Calculated properties

AgAuCdSiS$_{4}$ (#82) by GGA-PBEsol (remark: doubtful: the cell and its end members may not have kept one structure) -> excess enthalpy over a mechanical mixture of I$\bar{4}$2m Ag$_{2}$CdSiS$_{4}$ and I$\bar{4}$2m Au$_{2}$CdSiS$_{4}$ -0.283 meV/atom